Calculations on Zr4Ga3 in P6/mmm with DFT-r2SCAN yield an absorption cross section per particle volume (C$_{abs}$/V) for a small sphere immersed in water, 400 to 700 nm of 13 μm²/μm³ and an absorption cross section per particle volume (C$_{abs}$/V) for a small sphere immersed in water, 700 to 1350 nm of 4.5 μm²/μm³.

With r²SCAN shifted to the HSE06 gap + spin-orbit coupling, we obtain for LaBiO2Se in P21/m a refractive index n (λ → ∞) of 2.58, a high-frequency dielectric constant ε$_∞$ of 6.67, a refractive index at a wavelength of 589 nm of 2.82, a double refraction at long wavelengths of 0.109, an optical birefringence at 589 nm of 0.134 and an Abbe number of 7.2.

Calculations on Cs$_6$HCl$_2$F$_3$ in C2/m with r²SCAN+rVV10 yield an abs(C$_Q$) for Cl of 1.15 MHz and a highest NQR transition frequency for Cl of 0.580 MHz.

With r²SCAN+rVV10, we obtain for C16H16S8 in P21/c an atomic volume of 13 Å^3/atom.

Calculations on C$_{17}$H$_{15}$ClO$_2$S in P$\bar{1}$ with r²SCAN+rVV10 yield a mean Bader atomic volume of carbon of 10.2 Å³, a mean Bader atomic volume of hydrogen of 6.7 Å³, a mean Bader atomic volume of oxygen of 16.5 Å³, a mean Bader atomic volume of sulfur of 15.5 Å³ and a mean Bader atomic volume of chlorine of 31.3 Å³.

With r²SCAN+U, we obtain for Cs3WCl2F6 in C2/m a distance to the convex hull of 52 meV atom⁻¹ and a calculated density of 3.57 g cm⁻³.

With DFT-r2SCAN, we obtain for Li3Pd3Al2 in R3m a Pd-4d N(E$_F$) per eV per Pd atom of 0.20 and an Al-3p N(E$_F$) per eV per Al atom of 0.66.

With r²SCAN + spin-orbit coupling, we obtain for Na$_2$Si$_3$O$_7$ in P2$_1$/c a valence-band spin-splitting energy of 0.00 meV, a k-linear spin-splitting coefficient of the valence band of 0.00 eV Å, a magnitude of the conduction-band spin splitting of 0.00 meV and a conduction-band spin-splitting constant α of 0.00 eV Å.

With r²SCAN+rVV10, we obtain for Ca(SH)Br in P63mc an abs(C$_Q$) for H of 0.156 MHz, a highest NQR transition frequency for H of 0.117 MHz, a V$_{zz}$(S) of 16.4 ×10²¹ V/m², an EFG asymmetry (S) of 0.00, an abs(C$_Q$) for S of 27.6 MHz and a highest NQR transition frequency for S of 13.8 MHz.

Calculations on Bi2Ge2Te5 in R3m with DFT-HSE06 yield a calculated band gap of 0.5 eV.

Calculations on Ti$_8$C$_3$N$_3$S$_2$ in P$\bar{3}$m1 with DFT-r2SCAN yield an atomic volume of 11 Å^3/atom.

Calculations on Mn2OF3 in Pnma with r²SCAN+U shifted to the HSE06 gap yield a n$_a$(589 nm) of 1.81, a refractive index at 589 nm for light polarized along b of 2.06 and a n (E ∥ c, λ = 589 nm) of 1.63.

Experiment gives Fe3Si (Fm-3m) a formation enthalpy of -93.8 kJ/mol, or -0.243 eV/atom (298 K). Calculations on Fe3Si in Pm-3n with DFT-r2SCAN yield a formation enthalpy of -0.2 eV atom⁻¹.

Calculations on MnAl in I41/amd with DFT-r2SCAN yield a volume dependence of the magnetic moment, ∂ln m/∂ln V of 0.79 and a K of 111 GPa.

Calculations on La$_2$Ni$_3$RhSn$_4$ in P$\bar{4}$m2 with DFT-r2SCAN yield a (ρλ)_max (worst transport axis) of 23.8 ×10⁻¹⁶ Ω m² and a spin polarization P of the electric current of 13 %.

Calculations on NdDyH2I4 in P-6m2 with DFT-HSE06 (remark: 4f levels left out) yield a calculated band gap of 3.5 eV.

Calculations on Ba$_2$SnGe$_2$ in Cmmm with DFT-r2SCAN yield a mean Bader atomic volume of barium of 28.8 Å³, a mean Bader atomic volume of tin of 42.4 Å³ and a mean Bader atomic volume of germanium of 29.0 Å³.

Calculations on Rb$_3$MnO$_3$ in P2$_1$/c with r²SCAN+U yield a mean Bader atomic volume of rubidium of 25.7 Å³, a mean Bader atomic volume of manganese of 12.3 Å³ and a mean Bader atomic volume of oxygen of 17.6 Å³.

With DFT-r2SCAN, we obtain for Ca$_2$NpTaN$_5$ in Cmc2$_1$ a per-atom electron population of the occupied N(2p) states of 4.1 and an occupied N 2p band center relative to the valence band maximum of -2.09 eV.

With DFT-r2SCAN, we obtain for KNaP$_3$ in Fmmm a mean Bader effective charge Q$_B$ of K of 0.80 e, a mean Bader effective charge Q$_B$ of Na of 0.85 e and a mean Bader effective charge Q$_B$ of P of -0.55 e.

With DFT-r2SCAN, we obtain for USn$_3$ in Pm$\bar{3}$m a V$_{zz}$(Sn) of 18.9 ×10²¹ V/m² and an EFG asymmetry (Sn) of 0.00.

With DFT-r2SCAN, we obtain for Ca2MgCu4Ge3 in P-4m2 an absorption cross section per particle volume (C$_{abs}$/V) for a small sphere immersed in water, 400 to 700 nm of 23 μm²/μm³ and an absorption cross section per particle volume (C$_{abs}$/V) for a small sphere immersed in water, 700 to 1350 nm of 6.9 μm²/μm³.

With DFT-r2SCAN, we obtain for Sr$_3$Ga$_2$TaO$_9$ in P$\bar{3}$m1 a rigidity modulus of 90.4 GPa, an elastic modulus (E) of 231 GPa, a Poisson's ratio (μ) of 0.28, a calculated density of 6.61 g cm⁻³, a K of 173 GPa and a universal elastic anisotropy (A$_U$) of 0.00.

With DFT-r2SCAN, we obtain for K$_2$RuOs$_3$O$_{12}$ in C2 a calculated band gap of 0.0 eV.

With DFT-r2SCAN, we obtain for SrAg$_9$Al$_2$ in I4$_1$/amd an ω$_p$ of 4.10 eV, an RMS Fermi velocity of 5.78 ×10⁵ m/s, a ρ·λ of 18.8 ×10⁻¹⁶ Ω m², a lowest Drude plasma frequency of 3.93 eV, an ω$_p$,max of 4.42 eV and a product of resistivity and electron mean free path along the most favourable axis of 16.5 ×10⁻¹⁶ Ω m².

With DFT-r2SCAN, we obtain for Au3Sb2 in P-3m1 a per-atom electron population of the occupied Au(5d) states of 9.7, an occupied Au 5d band centre relative to E$_F$ of -4.62 eV, a per-atom electron population of the occupied Sb(5s) states of 1.9, an occupied Sb 5s band centre relative to E$_F$ of -9.33 eV, a per-atom electron population of the occupied Sb(5p) states of 3.4 and an occupied Sb 5p band centre relative to E$_F$ of -3.64 eV.

Calculations on Sc$_3$Ir$_4$In in R$\bar{3}$m with DFT-r2SCAN yield a real part ε$_1$ of the complex permittivity for 633 nm light of -5.1 and an imaginary relative permittivity (2nk) at 633 nm of 16.

With r²SCAN+U shifted to the HSE06 gap, we obtain for RbFe(HPO$_3$)$_2$ in P6$_3$mc a n$_o$(589 nm) of 1.73 and a n (E ∥ c, λ = 589 nm) of 1.66.

Calculations on SmPd2Al3 in P6/mmm with DFT-r2SCAN yield a lightness (L*) of 69, an a* (CIELAB colour) of 9, a CIE b* of -2 and a CIELAB chroma C* of 9.

With DFT-r2SCAN, we obtain for Cs3La2YO6 in C2/m an electron effective mass along [010] of 0.46 m0, an electron effective mass at 2° from the a axis of 0.47 m0 and an effective mass of electrons at an angle of 2° to the normal of the ab plane of 0.77 m0.

With r²SCAN+rVV10, we obtain for KCuThSe$_2$S in Cmcm a mean Bader atomic volume of potassium of 20.9 Å³, a mean Bader atomic volume of copper of 14.6 Å³, a mean Bader atomic volume of thorium of 21.0 Å³, a mean Bader atomic volume of selenium of 35.2 Å³ and a mean Bader atomic volume of sulfur of 28.2 Å³.

Calculations on Ca$_3$BiP in C2/m with r²SCAN + spin-orbit coupling yield a valence-band spin-splitting energy of 0.00 meV, a k-linear spin-splitting coefficient of the valence band of 0.00 eV Å, a magnitude of the conduction-band spin splitting of 0.00 meV and a conduction-band spin-splitting constant α of 0.00 eV Å.